DFT results

Ag<sub>5</sub>SF<sub>4</sub> (space group I4/m) | DFT (r2SCAN) | elastic constant C<sub>16</sub>: 9.4 GPa
Mn(HSO<sub>4</sub>)<sub>2</sub>·H<sub>2</sub>O (space group P2<sub>1</sub>/c) | r²SCAN+U+rVV10 | elastic constant C<sub>44</sub>: 27.1 GPa | elastic constant C<sub>55</sub>: 26.5 GPa | elastic constant C<sub>66</sub>: 25.1 GPa | elastic constant C<sub>15</sub>: -11.1 GPa | elastic constant C<sub>25</sub>: 7.9 GPa | elastic constant C<sub>35</sub>: -2.3 GPa
Ti<sub>4</sub>SiN<sub>3</sub> (space group P6<sub>3</sub>/mmc) | DFT (r2SCAN) | elastic constant C<sub>11</sub>: 404 GPa | elastic constant C<sub>12</sub>: 135 GPa | elastic constant C<sub>13</sub>: 149 GPa | elastic constant C<sub>33</sub>: 416 GPa | elastic constant C<sub>44</sub>: 177 GPa
C<sub>16</sub>H<sub>10</sub>O<sub>2</sub>S (space group P-1) | r²SCAN+rVV10 | elastic constant C<sub>45</sub>: -0.2 GPa | elastic constant C<sub>46</sub>: -2.1 GPa | elastic constant C<sub>56</sub>: 2.2 GPa
PdPtAuSn (space group F-43m) | DFT (r2SCAN) | elastic constant C<sub>11</sub>: 169 GPa | elastic constant C<sub>12</sub>: 171 GPa | elastic constant C<sub>44</sub>: 52.6 GPa
Li<sub>2</sub>VO(P<sub>2</sub>O<sub>7</sub>) (space group P2<sub>1</sub>/c) | r²SCAN+U | elastic constant C<sub>11</sub>: 131 GPa | elastic constant C<sub>12</sub>: -4.9 GPa | elastic constant C<sub>13</sub>: -6.6 GPa | elastic constant C<sub>22</sub>: 41.8 GPa | elastic constant C<sub>23</sub>: 16.3 GPa | elastic constant C<sub>33</sub>: 150 GPa
VO<sub>2</sub>F (vanadium dioxide fluoride) (space group P1) | DFT (r2SCAN) | elastic constant C<sub>45</sub>: -7.4 GPa | elastic constant C<sub>46</sub>: -7.9 GPa | elastic constant C<sub>56</sub>: 16.9 GPa
Ba<sub>2</sub>As<sub>6</sub>O<sub>11</sub> (space group P1) | DFT (r2SCAN) | elastic constant C<sub>24</sub>: -5.7 GPa | elastic constant C<sub>25</sub>: -5.6 GPa | elastic constant C<sub>26</sub>: 11.2 GPa | elastic constant C<sub>34</sub>: -1.7 GPa | elastic constant C<sub>35</sub>: -2.9 GPa | elastic constant C<sub>36</sub>: 5.3 GPa
wurtzite magnesium telluride | r²SCAN+rVV10 | elastic constant C<sub>11</sub>: 56.7 GPa | elastic constant C<sub>12</sub>: 32.0 GPa | elastic constant C<sub>13</sub>: 26.6 GPa | elastic constant C<sub>33</sub>: 62.5 GPa | elastic constant C<sub>44</sub>: 11.0 GPa
C<sub>2</sub>H<sub>3</sub>KN<sub>8</sub>O<sub>2</sub> (space group P-1) | r²SCAN+rVV10 | elastic constant C<sub>24</sub>: -1.5 GPa | elastic constant C<sub>25</sub>: 1.1 GPa | elastic constant C<sub>26</sub>: -14.6 GPa | elastic constant C<sub>34</sub>: 5.9 GPa | elastic constant C<sub>35</sub>: 4.1 GPa | elastic constant C<sub>36</sub>: -1.7 GPa
yttrium tantalum ruthenium silicide (Y<sub>2</sub>TaRu<sub>5</sub>Si<sub>2</sub>) (space group P4/mbm) | DFT (r2SCAN) | elastic constant C<sub>11</sub>: 326 GPa | elastic constant C<sub>12</sub>: 146 GPa | elastic constant C<sub>13</sub>: 125 GPa | elastic constant C<sub>33</sub>: 369 GPa | elastic constant C<sub>44</sub>: 105 GPa | elastic constant C<sub>66</sub>: 124 GPa
barium lanthanum zirconium nitride (BaLaZrN<sub>3</sub>) (space group P2<sub>1</sub>/m) | DFT (r2SCAN) | elastic constant C<sub>11</sub>: 241 GPa | elastic constant C<sub>12</sub>: 66.2 GPa | elastic constant C<sub>13</sub>: 46.1 GPa | elastic constant C<sub>22</sub>: 133 GPa | elastic constant C<sub>23</sub>: 90.9 GPa | elastic constant C<sub>33</sub>: 198 GPa
Y<sub>2</sub>CoNi intermetallic (space group P2<sub>1</sub>/m) | DFT (r2SCAN) | elastic constant C<sub>44</sub>: 35.2 GPa | elastic constant C<sub>55</sub>: 28.6 GPa | elastic constant C<sub>66</sub>: 27.3 GPa | elastic constant C<sub>15</sub>: -13.1 GPa | elastic constant C<sub>25</sub>: 0.2 GPa | elastic constant C<sub>35</sub>: 8.9 GPa
Sr2Ir2CuSi3 (space group Amm2) | DFT (r2SCAN) | elastic constant C<sub>11</sub>: 222 GPa | elastic constant C<sub>12</sub>: 82.6 GPa | elastic constant C<sub>13</sub>: 63.6 GPa | elastic constant C<sub>22</sub>: 194 GPa | elastic constant C<sub>23</sub>: 68.2 GPa | elastic constant C<sub>33</sub>: 167 GPa
CuAuSeS<sub>3</sub> (space group P2<sub>1</sub>/m) | DFT (r2SCAN) | elastic constant C<sub>11</sub>: 36.2 GPa | elastic constant C<sub>12</sub>: 28.9 GPa | elastic constant C<sub>13</sub>: 33.8 GPa | elastic constant C<sub>22</sub>: 104 GPa | elastic constant C<sub>23</sub>: 25.4 GPa | elastic constant C<sub>33</sub>: 147 GPa
KAsOF4 (space group P21/c) | DFT (r2SCAN) | elastic constant C<sub>44</sub>: 12.3 GPa | elastic constant C<sub>55</sub>: 8.7 GPa | elastic constant C<sub>66</sub>: 17.2 GPa | elastic constant C<sub>15</sub>: -0.2 GPa | elastic constant C<sub>25</sub>: -4.9 GPa | elastic constant C<sub>35</sub>: 1.1 GPa
Pd<sub>2</sub>OF<sub>3</sub> (space group Pm) | DFT (r2SCAN) | elastic constant C<sub>44</sub>: 29.5 GPa | elastic constant C<sub>55</sub>: 80.2 GPa | elastic constant C<sub>66</sub>: 18.2 GPa | elastic constant C<sub>15</sub>: -4.3 GPa | elastic constant C<sub>25</sub>: 1.5 GPa | elastic constant C<sub>35</sub>: 6.7 GPa
Cs<sub>2</sub>Hg<sub>3</sub>Ge<sub>2</sub>S<sub>8</sub> (space group P-1) | r²SCAN+rVV10 | elastic constant C<sub>44</sub>: 9.3 GPa | elastic constant C<sub>55</sub>: 9.7 GPa | elastic constant C<sub>66</sub>: 9.2 GPa | elastic constant C<sub>14</sub>: 0.4 GPa | elastic constant C<sub>15</sub>: -3.9 GPa | elastic constant C<sub>16</sub>: 1.1 GPa
Rb<sub>2</sub>B<sub>4</sub>O<sub>7</sub> (dirubidium tetraborate) (space group P-1) | DFT (r2SCAN) | elastic constant C<sub>24</sub>: 3.7 GPa | elastic constant C<sub>25</sub>: 7.0 GPa | elastic constant C<sub>26</sub>: -0.9 GPa | elastic constant C<sub>34</sub>: -12.8 GPa | elastic constant C<sub>35</sub>: -11.9 GPa | elastic constant C<sub>36</sub>: 0.3 GPa
Y<sub>2</sub>AgSn intermetallic (space group Amm2) | DFT (r2SCAN) | elastic constant C<sub>11</sub>: 114 GPa | elastic constant C<sub>12</sub>: 56.7 GPa | elastic constant C<sub>13</sub>: 45.0 GPa | elastic constant C<sub>22</sub>: 90.0 GPa | elastic constant C<sub>23</sub>: 39.8 GPa | elastic constant C<sub>33</sub>: 134 GPa
Cu5Si (space group Cm) | DFT (r2SCAN) | elastic constant C<sub>46</sub>: -0.1 GPa
Nb5AlAs2 (space group I4/mcm) | DFT (r2SCAN) | elastic constant C<sub>11</sub>: 353 GPa | elastic constant C<sub>12</sub>: 122 GPa | elastic constant C<sub>13</sub>: 113 GPa | elastic constant C<sub>33</sub>: 287 GPa | elastic constant C<sub>44</sub>: 92.1 GPa | elastic constant C<sub>66</sub>: 119 GPa
ScMg<sub>5</sub>In<sub>2</sub> intermetallic (space group Amm2) | DFT (r2SCAN) | elastic constant C<sub>44</sub>: 8.4 GPa | elastic constant C<sub>55</sub>: 24.9 GPa | elastic constant C<sub>66</sub>: 12.5 GPa
Co<sub>3</sub>OF<sub>5</sub> (space group P-1) | r²SCAN+U | elastic constant C<sub>45</sub>: -2.6 GPa | elastic constant C<sub>46</sub>: -1.1 GPa | elastic constant C<sub>56</sub>: 22.4 GPa
barium iridium gallium arsenide (BaIr<sub>2</sub>GaAs) (space group I4mm) | DFT (r2SCAN) | elastic constant C<sub>11</sub>: 191 GPa | elastic constant C<sub>12</sub>: 64.5 GPa | elastic constant C<sub>13</sub>: 50.0 GPa | elastic constant C<sub>33</sub>: 71.4 GPa | elastic constant C<sub>44</sub>: 48.4 GPa | elastic constant C<sub>66</sub>: 78.8 GPa
Zr3CuO (space group Cmcm) | DFT (r2SCAN) | elastic constant C<sub>44</sub>: 54.9 GPa | elastic constant C<sub>55</sub>: 74.5 GPa | elastic constant C<sub>66</sub>: 75.1 GPa
SrMg3Sn2 (space group C2/m) | DFT (r2SCAN) | elastic constant C<sub>46</sub>: 5.9 GPa
Pd<sub>6</sub>Ga intermetallic (space group R-3m) | DFT (r2SCAN) (remark: elastically unstable) | elastic constant C<sub>11</sub>: 230 GPa | elastic constant C<sub>12</sub>: 168 GPa | elastic constant C<sub>13</sub>: 122 GPa | elastic constant C<sub>33</sub>: 289 GPa | elastic constant C<sub>44</sub>: 8.9 GPa | elastic constant C<sub>14</sub>: 37.9 GPa
C<sub>10</sub>H<sub>5</sub>BrO<sub>3</sub> (space group P-1) | r²SCAN+rVV10 | elastic constant C<sub>24</sub>: -2.3 GPa | elastic constant C<sub>25</sub>: -1.0 GPa | elastic constant C<sub>26</sub>: 0.6 GPa | elastic constant C<sub>34</sub>: 5.6 GPa | elastic constant C<sub>35</sub>: -1.8 GPa | elastic constant C<sub>36</sub>: -2.0 GPa
La6SnAs2Te3 (space group C2/m) | r²SCAN+rVV10 | elastic constant C<sub>44</sub>: 64.3 GPa | elastic constant C<sub>55</sub>: 28.5 GPa | elastic constant C<sub>66</sub>: 23.7 GPa | elastic constant C<sub>15</sub>: 19.5 GPa | elastic constant C<sub>25</sub>: -10.1 GPa | elastic constant C<sub>35</sub>: -8.1 GPa
vanadium cobalt silicide (V<sub>2</sub>Co<sub>3</sub>Si) (space group P6<sub>3</sub>/mmc) | DFT (r2SCAN) | elastic constant C<sub>11</sub>: 345 GPa | elastic constant C<sub>12</sub>: 137 GPa | elastic constant C<sub>13</sub>: 67.8 GPa | elastic constant C<sub>33</sub>: 344 GPa | elastic constant C<sub>44</sub>: 105 GPa
C14H18F6N2O2 (space group P-1) | r²SCAN+rVV10 | elastic constant C<sub>44</sub>: 8.7 GPa | elastic constant C<sub>55</sub>: 7.0 GPa | elastic constant C<sub>66</sub>: 8.3 GPa | elastic constant C<sub>14</sub>: -4.2 GPa | elastic constant C<sub>15</sub>: 0.0 GPa | elastic constant C<sub>16</sub>: -1.2 GPa